Au1 Co2 Sn1 (No. 123) (-1% biaxial strain in the (100) plane) was studied in MVS, where its net spin moment equals 0.62 Bohr magnetons per atom.

Within DFT-HSE06, Cr1 I1 O6 Tl1 (No. 5) (spins up-up-down) (remark: doubtful) is found to have a calculated VBM–CBM gap of 1.48 eV.

Within PET-OMAD-S (machine-learned potential), Cu2 In2 S1 Se2 Te1 (No. 1) is found to have a V/N of 24.5 Å3/atom.

Within DFT-PBEsol, Be2 Cd1 S2 Se1 (No. 160) (remark: doubtful) is found to have a direction-averaged optical dielectric constant of 6.467 and a mean long-wavelength refractive index of 2.543.

Ni1 Re5 (No. 123) was studied in TM, where its calculated VBM–CBM gap equals 0.00 eV.

Within PET-OMat-S (machine-learned potential), Al2 As3 B3 Sb2 (No. 44) (+3% uniaxial strain along [010]) is found to have a V/N of 19.8 Å3/atom.

Within HSE06+BSE, Cr1 H6 Na3 (No. 12) is found to have a median energy of optical excitations of 6.081 eV.

Within DFT-r2SCAN, La1 Na1 O6 Ti2 (No. 123) (-1.6% uniaxial strain along [110]) is found to have a strain energy of 2.670 meV atom⁻¹ and a σ (uniaxial, tension positive) of -4.339 GPa.

Within DFT-PBEsol, AlGaTe3 (Pmm2) is found to have a formation enthalpy of -0.31 eV atom⁻¹.

Fe6Cu3PdIr2 (P4/mmm) was studied in DFT-r2SCAN, where its density of states N(E) averaged over approximately E_F ± 0.4 eV equals 0.769 states/eV per atom, its spin polarization near E_F equals -34.36 % and its max. atomic spin moment m_s equals 3.160 μ_B.

Fe3 Ir4 V1 (No. 139) was studied in PET-OMat-S (machine-learned potential) (remark: not the ground state; doubtful: it relaxed to a cell whose proportions differ from the given one's by over 8%), where its elastic stiffness coefficient c44 equals 164.5 GPa, its Hill-averaged Poisson ratio equals 0.173, its longitudinal sound velocity v_l (polycrystalline) equals 4.617 km/s, its speed of sound (shear waves, polycrystal) equals 2.903 km/s and its Debye temperature derived from elastic moduli equals 402.4 K.

Au1 Pd1 Sn2 (No. 164) (at 2 GPa) was studied in r²SCAN+rVV10, where its density of states N(E) averaged over approximately E_F ± 0.2 eV equals 0.312 states/eV per atom and its mean Fermi velocity ⟨v_F⟩ equals 10.46 10⁵ m/s.